First-principles data

Calculations on GaIn3P4 (P-43m) with G0W0 from r2SCAN, with spin-orbit coupling where it matters, averaged at 300 K, over all directions yield a ⟨mh*⟩ (G₀W₀) of 0.569 m₀.

Calculations on orthorhombic CaHfO3 (Pnma) with G0W0 from r2SCAN, with spin-orbit coupling where it matters, averaged at 300 K, over all directions yield a ⟨mh*⟩ (G₀W₀) of 1.65 m₀.

With G0W0 from r2SCAN, with spin-orbit coupling where it matters, averaged at 300 K, over all directions, we obtain for langasite-type strontium tantalum gallium silicate a ⟨mh*⟩ (G₀W₀) of 2.79 m₀.

With G0W0 from r2SCAN, with spin-orbit coupling where it matters, averaged at 300 K, over all directions, we obtain for geikielite (MgTiO3) (R-3) a ⟨mh*⟩ (G₀W₀) of 4.08 m₀.

With G0W0 from r2SCAN, with spin-orbit coupling where it matters, averaged at 300 K, over all directions, we obtain for gallium monosulfide (R-3m) (start: r²SCAN, carriers: holes) a ⟨mh*⟩ (G₀W₀) of 0.52 m₀.

Calculations on Bi2Ca2Ba2S (I4/mmm) with G0W0 from r2SCAN, with spin-orbit coupling where it matters, averaged at 300 K, over all directions yield a ⟨mh*⟩ (G₀W₀) of 0.213 m₀.

With G0W0 from r2SCAN, with spin-orbit coupling where it matters, averaged at 300 K, over all directions, we obtain for bismuth tungsten oxide (Aea2) a ⟨mh*⟩ (G₀W₀) of 3.41 m₀.

Calculations on CaMg2P2 (P-3m1) with G0W0 from r2SCAN, with spin-orbit coupling where it matters, averaged at 300 K, over all directions yield a ⟨mh*⟩ (G₀W₀) of 0.526 m₀.

Calculations on SnZr3O8 (P2) (start: r²SCAN, carriers: holes) with G0W0 from r2SCAN, with spin-orbit coupling where it matters, averaged at 300 K, over all directions yield a ⟨mh*⟩ (G₀W₀) of 3.39 m₀.

Calculations on Bi2Ca3Te6 (R-3m) with G0W0 from r2SCAN, with spin-orbit coupling where it matters, averaged at 300 K, over all directions yield a ⟨mh*⟩ (G₀W₀) of 1.596 m₀.

With G0W0 from r2SCAN, with spin-orbit coupling where it matters, averaged at 300 K, over all directions, we obtain for CaSbO2Cl (P21/m) a ⟨mh*⟩ (G₀W₀) of 1.434 m₀.

Calculations on GaCdON (Pca21) with G0W0 from r2SCAN, with spin-orbit coupling where it matters, averaged at 300 K, over all directions yield a ⟨mh*⟩ (G₀W₀) of 1.171 m₀.

With G0W0 from r2SCAN, with spin-orbit coupling where it matters, averaged at 300 K, over all directions, we obtain for Cd3Te2Se (Imm2) (start: r²SCAN, carriers: holes) a ⟨mh*⟩ (G₀W₀) of 0.452 m₀.

Calculations on Mg2SnSiN4 (I-42m) with G0W0 from r2SCAN, with spin-orbit coupling where it matters, averaged at 300 K, over all directions yield a ⟨mh*⟩ (G₀W₀) of 1.558 m₀.

With G0W0 from r2SCAN, with spin-orbit coupling where it matters, averaged at 300 K, over all directions, we obtain for GeSi3 (P-4m2) a ⟨mh*⟩ (G₀W₀) of 0.374 m₀.

Calculations on BeAg2GeS4 (I-4) with G0W0 from r2SCAN, with spin-orbit coupling where it matters, averaged at 300 K, over all directions yield a ⟨mh*⟩ (G₀W₀) of 1.189 m₀.

With G0W0 from r2SCAN, with spin-orbit coupling where it matters, averaged at 300 K, over all directions, we obtain for rocksalt magnesium monoxide a ⟨mh*⟩ (G₀W₀) of 2.26 m₀.

Calculations on MgSrSi (Pnma) with G0W0 from r2SCAN, with spin-orbit coupling where it matters, averaged at 300 K, over all directions yield a ⟨mh*⟩ (G₀W₀) of 0.437 m₀.

With G0W0 from r2SCAN, with spin-orbit coupling where it matters, averaged at 300 K, over all directions, we obtain for dicalcium germanide (Pnma) (start: r²SCAN, carriers: holes) a ⟨mh*⟩ (G₀W₀) of 0.42 m₀.

Calculations on Mg3ZnO4 (Pm-3m) with G0W0 from r2SCAN, with spin-orbit coupling where it matters, averaged at 300 K, over all directions yield a ⟨mh*⟩ (G₀W₀) of 0.769 m₀.

With G0W0 from r2SCAN, with spin-orbit coupling where it matters, averaged at 300 K, over all directions, we obtain for AlIn3As4 (P-43m) a ⟨mh*⟩ (G₀W₀) of 0.563 m₀.

Calculations on CaSrSi (Pnma) with G0W0 from r2SCAN, with spin-orbit coupling where it matters, averaged at 300 K, over all directions yield a ⟨mh*⟩ (G₀W₀) of 0.562 m₀.

With G0W0 from r2SCAN, with spin-orbit coupling where it matters, averaged at 300 K, over all directions, we obtain for TiBi2O5 (Cmc21) a ⟨mh*⟩ (G₀W₀) of 1.44 m₀.

With G0W0 from r2SCAN, with spin-orbit coupling where it matters, averaged at 300 K, over all directions, we obtain for langasite-type calcium tantalum gallium silicate a ⟨mh*⟩ (G₀W₀) of 2.50 m₀.